{"compound": "TaTi3V6W2", "space_group": "R3m", "method": "r²SCAN", "calculated density [g/cc]": 9.006, "average nearest-neighbor distance [Å]": 2.673, "a [Å]": 5.071, "unit-cell edge length c [Å]": 24.78, "average distance from Ta to its 16 nearest neighbors [Å]": 3.005, "average distance from Ti to its 16 nearest neighbors [Å]": 3.004}
{"compound": "Co2Pd2Ni", "space_group": "R3m", "method": "PET-OMat-S (machine-learned potential)", "K0 [GPa]": 184}
{"compound": "Zr2TiSnO8", "space_group": "C222", "method": "HSE", "enthalpy of formation [eV/atom]": -3.0}
{"compound": "La2AgIn3", "space_group": "P3m1", "system": "(11-20) face, 7.3-Å-thick slab", "method": "HSE", "DOS within ~0.2 eV of EF [states/eV per atom]": 0.695}
{"compound": "Ba2CuZn", "space_group": "Amm2", "system": "(110) face, 9.8-Å-thick slab", "method": "GGA-PBEsol", "DOS within ~0.2 eV of EF [states/eV per atom]": 0.928}
{"compound": "Heusler TiCo2Al", "system": "Hg-on-Al substitution (Hg_{Al}), 1/8 substitution", "method": "r2SCAN+rVV10", "substitution energy E_sub [eV]": 2.7}
{"compound": "Mg2Ir3Zn6", "system": "film with its surfaces parallel to the (100) planes, around 9 Å in thickness, indices relative to the ordered structure's axes, outermost Mg exchanged for In", "method": "GGA-PBEsol", "workfunction [eV]": 4.3}
{"compound": "IrB", "system": "(100) film, about 8 Å thick, with Rh for the outermost Ir", "method": "HSE03", "workfunction [eV]": 5.0}
{"compound": "BaNb2O6", "space_group": "Pbam", "system": "Ru substituting for Nb, 1 in 8", "method": "HSE", "a [Å]": 6.082, "b [Å]": 10.45, "unit-cell edge length c [Å]": 3.876, "mean dopant–neighbour distance over the 6 closest atoms [Å]": 1.948, "change in average atomic volume [%]": -0.894}
{"compound": "silicon phosphide", "space_group": "R3m", "method": "HSE06+D3", "a [Å]": 3.498, "unit-cell edge length c [Å]": 23.36, "calculated density [g/cc]": 2.377, "average nearest-neighbor distance [Å]": 2.252, "avg. interlayer spacing [Å]": 7.788, "experiment": "SiP (Cmc21): density = 2.4 g/cm³ (powder)"}
{"compound": "MgGa4O7", "space_group": "C2/c", "system": "Zn-on-Mg substitution (Zn_{Mg}), 1/4 substitution", "method": "r²SCAN", "a [Å]": 12.58, "b [Å]": 8.852, "unit-cell edge length c [Å]": 5.475, "mean dopant–neighbour distance over the 5 closest atoms [Å]": 2.059, "change in average atomic volume [%]": 0.045}
{"compound": "Sb4SeTe5", "space_group": "Cm", "method": "rVV10", "a [Å]": 7.547, "b [Å]": 4.355, "unit-cell edge length c [Å]": 20.30}
{"compound": "zinc-blende BeSe", "space_group": "F-43m", "system": "Bi substituting for Be, 1 in 27", "method": "LDA", "remark": "doubtful", "total magnetic moment per cell [μB]": 0.004, "maximum site-projected spin moment [μB]": 0.000}
{"compound": "MgYRh4Sb2", "space_group": "R-3m", "system": "(11-20) face, 11.1-Å-thick slab", "method": "HSEsol", "remark": "doubtful: it includes the strain energy of another functional's geometry", "surface energy γ [J/m2]": 1.4}
{"compound": "titanium disulfide", "space_group": "I4_1/amd", "system": "Au-on-Ti substitution (Au_{Ti}), 1/8 substitution", "method": "PET-MAD-S 1.6 (machine-learned potential)", "substitution energy E_sub [eV]": 5.4}
{"compound": "TaMo2S3Se3", "space_group": "Cm", "system": "sheet, 1 layer", "method": "HSE06+D3(BJ)", "computed bandgap energy [eV]": 0.0}